Simulation summary

the junction between AlGaN (Al content 37.5%) and AlN on a (0001) AlN substrate was studied in HSE06 + spin-orbit coupling (remark: this method failed a lab check: barrier for holes), where its hole barrier from the first layer into the second equals 0.536 eV. the 4H-SiC(0001̄)–NiB interface was studied in r2SCAN with HSE06 band edges (remark: this method failed its lab check), where its electron barrier equals 1.21 eV and its hole barrier equals 1.92 eV. CaSc₂O₄(101) [Pnma] with a BeSe(110) [F4̄3m] overlayer was studied in r2SCAN+rVV10 with HSE06 band edges, where its valence offset (film less substrate) equals 2.37 eV and its conduction offset (film less substrate) equals 0.51 eV. Zn in place of Al, Ga or In at the interface of In0.5Al0.5P on In0.5Ga0.5P(001) (1.55×10¹⁴ per cm²) was studied in r2SCAN meta-GGA, where its segregation energy (from the interior of In0.5Ga0.5P) equals 0.03 eV, its segregation energy (from the interior of In0.5Al0.5P) equals -0.16 eV and its partition energy (inside In0.5Al0.5P less inside In0.5Ga0.5P) equals 0.19 eV. Within r2SCAN with hybrid band edges, the Si₀.₆Sr₀.₄O₁.₆/4H-SiC heterojunction (remark: a learned potential made the glass) is found to have a hole barrier of 2.482 eV. Within r2SCAN with hybrid band edges, the Sn₀.₅Ti₀.₅O₁.₄₅N₀.₃₆/GaN heterojunction (remark: a learned potential made the glass; this method failed a lab check: barrier for electrons) is found to have an electron barrier of 0.085 eV. Within HSE06 hybrid DFT, Zr substituting for Ni at the type-A NiSi₂(111)/Si(111) interface (1.95 x 10^14 cm^-2) (remark: another sort of site lies lower; an idealized interface; the same calculation in r2SCAN failed its lab check) is found to have a segregation energy (from the interior of NiSi2) of -0.66 eV and a shift of the electron barrier (doped less clean) of -0.44 eV. MgSe(100) [Fm3̄m] with an AgCoO₂(101̄2) [P6₃/mmc] overlayer was studied in r2SCAN+rVV10 with HSE06 band edges, where its valence offset (film less substrate) equals -1.04 eV and its conduction offset (film less substrate) equals -0.78 eV.